First-principles data

| compound | symmetry | method | remark | E_form [eV atom⁻¹] |
|---|---|---|---|---|
| Mg4GaPb5 | P4/mmm | TPSS | doubtful: it includes the strain energy of another functional's geometry | -0.04 |
| Rh6CoCuGa8 | #139 | PBEsol | - | -0.56 |